Crystal & Space group & Functional & net magnetization [μ_B/atom] \\
\hline
B2 CaCd & - & DFT-r2SCAN & 0.00 \\
K$_2$Sn$_2$Si$_2$O$_7$ & P$\bar{3}$m1, no. 164 & r2SCAN+rVV10 & 0.00 \\
Cs$_2$GeCl$_4$ & Cmcm, no. 63 & r2SCAN+rVV10 & 0.00 \\
CaPbTi$_2$O$_6$ & Amm2, no. 38 & r2SCAN+rVV10 & 0.00 \\